Simulation summary

| compound | system | functional | remark | result |
|---|---|---|---|---|
| α-cristobalite SiO2(101) with 4.9 single silanols per nm² | reaction O-Hf(OEt)3* → O-HfH(OEt)2* + MeCH=O (β-hydride elimination; following O-H* + Hf(OEt)4 → O-Hf(OEt)3* + EtOH; the grafted Hf is bonded to one O and one OH of the surface), 1.63 nm² cell | r²SCAN+rVV10 | not checked against measurements; the saddle may be that of another motion | activation barrier 2.01 eV; reverse barrier (from the adsorbed products) 0.09 eV; overall barrier (largest rise from any state to a later one, desorption included) 2.88 eV |
| (-111) surface of hydroxylated monoclinic HfO2, 2.3 bridging and 2.3 terminal OH/nm² | etch step *Hf + *OH + HF(g) → *Hf-F + H2O(g) (HF turning OH into H2O), 1.31 nm² cell | HSE06-D3(BJ)//r²SCAN+rVV10 | not checked against measurements; a barrierless path may exist; a higher saddle may lie on the way; a lower path may exist; the saddle covers only a later part of the step | activation barrier (from the start of the path) 0.11 eV; transition-state energy (relative to the separated reactants) -1.35 eV |
| a-Al2O3 (7.2 OH/nm²) | reaction O-H* + InMe3 → O-InMe2* + CH4 (InMe3 = trimethylindium), 1.11 nm² cell | HSE06-D3(BJ)//r²SCAN+rVV10 | r2SCAN+rVV10 missed its lab check on barriers; includes a surface proton's move; one patch of a glass that a learned potential made; the slab has a lower form | activation barrier (from the adsorbed state) 0.54 eV |
| Ir(111) with a terrace F coverage of 1.0 nm⁻² | etch step *IrF2 + *F → IrF3(g) (the Ir is an adatom, and takes F from the terrace), 1.02 nm² cell | RPBE//r²SCAN+rVV10 | not checked against measurements; a higher saddle may lie on the way; the saddle may be that of another motion | activation barrier 0.19 eV; reverse barrier (from the adsorbed products) 0.27 eV |
| clean Cu(111) surface | reaction aniline → NHPh* + H* (by N-H scission), 0.88 nm² cell | optB88-vdW//r²SCAN+rVV10 | r2SCAN+rVV10 missed its lab check on barriers | activation barrier (from the adsorbed state) 1.56 eV; transition-state energy (relative to the separated reactants) 0.60 eV |
| amorphous Si3N4 with 4.3×10¹⁴ cm⁻² NH2 and 4.3×10¹⁴ cm⁻² NH | reaction CHO2* + H2O → HCOOH + OH* at a full inhibitor layer of HCOOH (bound by HCOOH + NH2* → CHO2* + NH3; 4.3 per nm²), 1.16 nm² cell | ωB97M-V//r²SCAN+rVV10 | r2SCAN+rVV10 missed its lab check on layers' densities and losses; its edge-sharing tetrahedra may be unusually reactive; one patch of a glass that a learned potential made; the slab has a lower form | activation barrier (from the adsorbed state) 0.89 eV; transition-state energy (relative to the separated reactants) 0.35 eV; reaction energy (from the separated reactants to the adsorbed products) -0.23 eV; reaction energy (from the separated reactants to the separated products) -0.07 eV; desorption energy of the gaseous product 0.16 eV |
| bilayer-stepped 4H-SiC(000-1):H surface | reaction AlCH3(g) + H* → AlH(CH3)* (insertion in a surface bond) at a surface Si atom at a step's edge, 2.62 nm² cell | ωB97M-V//r²SCAN+rVV10 with a CCSD(T) cluster correction | not checked against measurements | activation barrier (from the adsorbed state) 1.44 eV; transition-state energy (relative to the separated reactants) 1.02 eV; reverse barrier 2.14 eV |
| Si(100) (2×1) reconstructed surface with every dimer atom capped by one H | reaction Si-H* + MoCp2H2 → Si-MoH2(C5H5)* + CpH (MoCp2H2 = bis(cyclopentadienyl)dihydridomolybdenum), 1.18 nm² cell | r²SCAN+rVV10 | this method missed its lab check on barriers; a higher saddle may lie on the way; a lower path may exist | activation barrier (from the adsorbed state) 1.50 eV; transition-state energy (relative to the separated reactants) 1.01 eV |
| otherwise H-terminated Si(110) | reaction I* + H* → HI(g) (recombinative desorption) at two top atoms that surface each other across a trough (Si-I and Ge-H), 1.25 nm² cell | RPBE//r²SCAN+rVV10 | r2SCAN+rVV10 missed its lab check on barriers; no saddle was found | activation barrier 2.24 eV |
| fluorinated (010)-oriented beta-phase Ga2O3, fluorine areal density 11.6×10¹⁴ cm⁻² | ligand transfer F* + Al(CH3)3 → CH3* + AlF(CH3)2, which hands CH3 to a top Ga atom (originally bonded to 3 F and 2 O), 1.37 nm² cell | RPBE//r²SCAN+rVV10 | r2SCAN+rVV10 missed its lab check on barriers; a ligand has nearly transferred in the adsorbed state; the saddle may be that of another motion; the surface is metastable, as it has a lower form | activation barrier (from the adsorbed state) 0.27 eV |
| Mo(110) clean surface | reaction aniline → NHPh* + H* (dissociative adsorption), 1.12 nm² cell | rev-vdW-DF2//r²SCAN+rVV10 | r2SCAN+rVV10 missed its lab check on barriers | activation barrier (from the adsorbed state) 0.90 eV; transition-state energy (relative to the separated reactants) -2.26 eV; reverse barrier 0.89 eV |
| H-terminated GaN(0001) apart from the reaction site | reaction NH3(g) + CH3* → NH2* + CH4(g) (exchange with a surface group; the molecule's H atom bonds to the surface group's C atom, and the rest of the molecule stays on the surface) at a surface Sc atom next to Ga, H on three top atoms in four, a neighbouring Ga bears H, 1.05 nm² cell | HSE06-D3(BJ)//r²SCAN+rVV10 | not checked against measurements | activation barrier (from the adsorbed state) 0.48 eV; transition-state energy (relative to the separated reactants) -1.56 eV; reverse barrier (from the adsorbed products) 0.95 eV |
| otherwise clean Ge(001)-2×1 in which one Sb atom replaces the first atom's dimer partner | reaction H* + H* → H2(g) (recombinative desorption) at neighbouring atoms of two dimers in one row (Ge-H and Ge-H), 2.56 nm² cell | HSE06-D3(BJ)//r²SCAN+rVV10 | r2SCAN+rVV10 missed its lab check on barriers | activation barrier 1.70 eV; reverse barrier (from the adsorbed products) 0.50 eV |
| Ru(0001) clean surface | reaction OMe* + H* → MeOH (ligand's removal by adsorbed hydrogen; following MeOH → OMe* + H*), 1.01 nm² cell | rev-vdW-DF2//r²SCAN+rVV10 | not checked against measurements | activation barrier 1.42 eV; reverse barrier (from the adsorbed products) 0.75 eV; overall barrier (largest rise from any state to a later one, desorption included) 1.42 eV |
| LaF3(0001) | ligand transfer F* + In(CH3)3 → CH3* + InF(CH3)2, which hands CH3 to a top La atom (originally bonded to 9 F), 1.33 nm² cell | ωB97M-V//r²SCAN+rVV10 | r2SCAN+rVV10 missed its lab check on barriers; no saddle was found | activation barrier (from the adsorbed state) 2.79 eV |
| amorphous Ta2O5 with 4.7 OH per nm² | reaction HfI4 → HfI3* + I*, 1.27 nm² cell | ωB97M-V//r²SCAN+rVV10 | r2SCAN+rVV10 missed its lab check on barriers; a lower path may exist; includes a surface proton's move; one patch of a glass that a learned potential made; the saddle covers only part of the step; the slab has a lower form | activation barrier (from the adsorbed state) 0.77 eV |
| amorphous MoO3 with an OH density of 4.1 nm⁻², as a model of native Mo oxide | reaction EtOH → OEt* + H* (by O-H scission; EtOH = ethanol), 1.46 nm² cell | rev-vdW-DF2//r²SCAN+rVV10 | r2SCAN+rVV10 missed its lab check on barriers; a lower path may exist; one patch of a glass that a learned potential made | activation barrier (from the adsorbed state) 1.17 eV; transition-state energy (relative to the separated reactants) 0.07 eV |
| otherwise H-terminated Ge(110) | reaction H2O(g) → OH* + H* (dissociative adsorption) at two bonded surface atoms (bare Ge and bare Ge), 1.36 nm² cell | r²SCAN+rVV10 | this method missed its lab check on barriers | activation barrier (from the adsorbed state) 1.04 eV; transition-state energy (relative to the separated reactants) 0.34 eV; reverse barrier 1.79 eV |
| AlN(10-10), with one NH2 on each top Al and one H on each top N | reaction NH2* + H2S → SH* + NH3 (surface group's replacement), 0.93 nm² cell | rev-vdW-DF2//r²SCAN+rVV10 | not checked against measurements | activation barrier (from an intermediate) 1.09 eV; transition-state energy (relative to the separated reactants) 0.64 eV; reverse barrier (from the adsorbed products) 1.19 eV; overall barrier (largest rise from any state to a later one, desorption included) 1.09 eV |
| clean W(110) surface | reaction C5H14NSi* + H2O → SiMe3(NMe2) + OH* at a full inhibitor layer of (dimethylamino)trimethylsilane (bound by SiMe3(NMe2) → SiC5H14N* + ½ H2; 2.0 per nm²), 1.48 nm² cell | optB88-vdW//r²SCAN+rVV10 | r2SCAN+rVV10 missed its lab check on layers' densities and losses | activation barrier (from the adsorbed state) 0.48 eV; transition-state energy (relative to the separated reactants) 0.22 eV; reaction energy (from the separated reactants to the adsorbed products) -0.80 eV; reaction energy (from the separated reactants to the separated products) 0.30 eV; reaction energy (from the separated reactants to the separated products, with the surface annealed) 0.02 eV; desorption energy of the gaseous product 1.09 eV |
| clean (110) surface of GaAs | reaction PH3(g) → PH2* + H* (dissociative adsorption; PH2 goes to the Ga atom and H to the As atom) at two bonded surface atoms (bare Ga and bare As), 1.35 nm² cell | RPBE//r²SCAN+rVV10 | r2SCAN+rVV10 missed its lab check on barriers | activation barrier (from the adsorbed state) 1.34 eV; transition-state energy (relative to the separated reactants) 1.16 eV; reverse barrier 1.12 eV |
| otherwise clean GaN(11-20) | reaction H* + H* → H2(g) (recombinative desorption) at two bonded surface atoms (Ga-H and N-H), 1.14 nm² cell | RPBE//r²SCAN+rVV10 | r2SCAN+rVV10 missed its lab check on barriers | activation barrier 2.04 eV; reverse barrier (from the adsorbed products) 1.09 eV |
| NiAl(110) with 1.1 Cl per square nanometre adsorbed on its terrace | etch step *AlCl2 + *Cl → AlCl3(g) (the Al is an adatom, and takes Cl from the terrace), 0.92 nm² cell | r²SCAN+rVV10 | not checked against measurements; a higher saddle may lie on the way | activation barrier 0.26 eV; reverse barrier (from the adsorbed products) 0.12 eV; overall barrier (largest rise from any state to a later one, desorption included) 1.72 eV |
| MgCl2(10-14) | ligand transfer Cl* + HCOOH → HCOO* + HCl, which hands HCOO to a top Mg atom (originally bonded to 5 Cl), 1.56 nm² cell | ωB97M-V//r²SCAN+rVV10 | r2SCAN+rVV10 missed its lab check on barriers; a lower path may exist | activation barrier (from the adsorbed state) 0.75 eV; transition-state energy (relative to the separated reactants) -0.31 eV; reverse barrier (from the adsorbed products) 0.08 eV; overall barrier (largest rise from any state to a later one, desorption included) 1.07 eV |